compound & space group & functional & ΔE relative to I4mm [meV atom⁻¹] \\
\hline
TiNbSb & P4/nmm & RPA@r2SCAN & 18.56 \\